DFT results

## SnPdTe3Se (P3m1, #156), -0.75% biaxial strain in the (0001) plane
r²SCAN results
density of states within about 0.2 eV of the Fermi level: 0.383 states/eV per atom
energy relative to the unstrained cell: 0.812 meV/atom
mean in-plane stress, positive in tension: -0.677 GPa

## Ba2CaTaO6 (barium calcium tantalum oxide) (C2/m, #12), -0.5% biaxial strain in the (001) plane
MS1 results
density of states within about 0.2 eV of the Fermi level: 0.937 states/eV per atom
energy relative to the unstrained cell: 0.484 meV/atom
mean in-plane stress, positive in tension: -0.827 GPa

## WRu3NiSi5 (tungsten ruthenium nickel silicide) (P4mm, #99)
HSE06 results
density of states within about 0.2 eV of the Fermi level: 0.363 states/eV per atom

## Mo-Al compound Mo2Al3 (I4/mmm, #139), at 4.5 GPa
r²SCAN results
density of states within about 0.2 eV of the Fermi level: 0.477 states/eV per atom

## Zr2CrIr2CuGa2 (P-4m2, #115)
PBEsol results
density of states within about 0.2 eV of the Fermi level: 0.485 states/eV per atom
spin polarisation near the Fermi level: -37.55 %
largest spin moment on one atom: 1.731 μB

## Co-Ag-Cu-In compound Co2AgCu2In (P-6m2, #187)
PBEsol results
density of states within about 0.2 eV of the Fermi level: 1.212 states/eV per atom
spin polarisation near the Fermi level: -65.90 %
largest spin moment on one atom: 1.379 μB

## BaCuTe2 (barium copper telluride) (P4/nmm, #129)
rVV10 results
density of states within about 0.2 eV of the Fermi level: 0.239 states/eV per atom

## Ti4N (titanium nitride) (Cmce, #64), on the lattice of Zr4N
GAM results
density of states within about 0.2 eV of the Fermi level: 0.883 states/eV per atom

## MgIrZn2O6 (magnesium iridium zinc oxide) (R3, #146), at 10 GPa
LDA results
density of states within about 0.2 eV of the Fermi level: 0.588 states/eV per atom

## Hf-Pd-Al compound HfPd4Al3 (R-3m, #166)
HSE06 results
density of states within about 0.2 eV of the Fermi level: 0.366 states/eV per atom

## Hg2PoTe (P4/mmm, #123), +2% uniaxial strain along [110]
PBEsol results
density of states within about 0.2 eV of the Fermi level: 0.580 states/eV per atom
mean Fermi velocity: 8.226 10⁵ m/s
energy relative to the unstrained cell: 3.275 meV/atom
uniaxial stress, positive in tension: 1.658 GPa

## Au-Cu-In-Bi compound AuCuIn2Bi4 (P3m1, #156)
PBEsol results
density of states within about 0.2 eV of the Fermi level: 0.488 states/eV per atom

## CaCu3O4 (calcium copper oxide) (Cmmm, #65), -1% uniaxial strain along [010]
WC results
density of states within about 0.2 eV of the Fermi level: 0.375 states/eV per atom
largest spin moment on one atom: 0.000 μB

## La-Ga-Al-Pb compound La2GaAl2Pb (P-6m2, #187), on the lattice of La2GaAl2Ge
optB88-vdW results
density of states within about 0.2 eV of the Fermi level: 0.422 states/eV per atom

## BaCoRhP2 (I-4m2)
rMGGAC results
density of states within about 0.2 eV of the Fermi level: 0.719 states/eV per atom

## Nb2Se (niobium selenide) (P4/nmm, #129), +2% biaxial strain in the (001) plane, other dimensions held
r²SCAN+rVV10 results
density of states within about 0.2 eV of the Fermi level: 0.576 states/eV per atom

## ZnBi2 (P-3m1)
vdW-DF2 results
remark: doubtful
density of states within about 0.2 eV of the Fermi level: 0.351 states/eV per atom

## Fe6GaGe (iron gallium germanide) (P-6m2, #187)
SCAN results
density of states within about 0.2 eV of the Fermi level: 0.595 states/eV per atom
spin polarisation near the Fermi level: -28.15 %
largest spin moment on one atom: 2.571 μB

## Ag-Ni compound Ag2Ni (P-3m1, #164)
HSE06 results
density of states within about 0.2 eV of the Fermi level: 0.443 states/eV per atom
mean Fermi velocity: 6.698 10⁵ m/s

## Pb2FeBiO6 (lead iron bismuth oxide) (Fm-3m, #225)
MS1 results
density of states within about 0.2 eV of the Fermi level: 0.106 states/eV per atom
spin polarisation near the Fermi level: -76.39 %
largest spin moment on one atom: 2.536 μB

## Nb-Cu-Al compound NbCu3Al (Cmcm, #63), +1.5% uniaxial strain along [001]
r²SCAN+SOC results
density of states within about 0.2 eV of the Fermi level: 0.431 states/eV per atom

## Sr-Ca-Zn compound Sr4CaZn (P4/mmm, #123), -2.4% biaxial strain in the (001) plane
PBEsol results
density of states within about 0.2 eV of the Fermi level: 1.094 states/eV per atom
energy relative to the unstrained cell: 4.113 meV/atom
mean in-plane stress, positive in tension: -0.721 GPa

## Hf-Pt-Ni compound HfPt2Ni (I4/mmm, #139)
GAM results
density of states within about 0.2 eV of the Fermi level: 0.628 states/eV per atom
mean Fermi velocity: 3.224 10⁵ m/s
shear modulus (Hill average): 92.17 GPa
Young's modulus (Hill average): 237.1 GPa
elastic constant C11: 245.3 GPa
elastic constant C12: 148.0 GPa

## Al5As2Sb3 (R-3m, #166)
BEEF-vdW results
density of states within about 0.2 eV of the Fermi level: 0.395 states/eV per atom